DFT results

- CuSI in C2/m: r²SCAN+rVV10 layer-to-layer distance in the crystal 9.28 angstrom, nearest atom-pair distance across the interlayer gap 3.94 angstrom
- (101) Y5Ni2Bi surface in I4/mcm, outermost layer Y, subsurface Ni: r2SCAN meta-GGA WF 2.87 eV
- (100) normal spinel MnGa2O4 surface, outermost layer a half layer of Mn, subsurface 2 O, from the bulk band edges: r²SCAN+U IP 5.44 eV
- PbSb2O6-type SrSb2O6, V_Sb^0, Sb-rich: r2SCAN meta-GGA formation energy before relaxation 13.76 eV, change in total magnetic moment 1 μB
- (0001) SrIrTeO6 surface in P312, outermost layer a half layer of Sr, subsurface 3 O: r2SCAN meta-GGA outward shift δz of outer Sr atoms with respect to mid-slab -0.47 angstrom
- (100) W2FeB2 surface in P4/mbm, outermost layer a half layer of Fe, subsurface B: r2SCAN meta-GGA magnetic moment within the atomic spheres of the uppermost Fe atoms 2.97 μB
- (33-1) Mg2ZnTe3 surface in Cc, outermost layer Mg2ZnTe3, subsurface Mg2ZnTe3: r²SCAN+rVV10 avg. surface energy γs 0.45 J/m^2, average of the principal surface stresses (mean of both faces, tension positive) 0.2 N/m
- LiGeSe2 in P-1, As_Se, crystallographic site 2i, (x, y, z) = (0.29, 0.78, 0.4): HSE06 hybrid DFT (remark: further charges may be stable) transition level ε(0/-) measured from the VBM 0.84 eV, transition level ε(0/-) measured down from the CBM 1.22 eV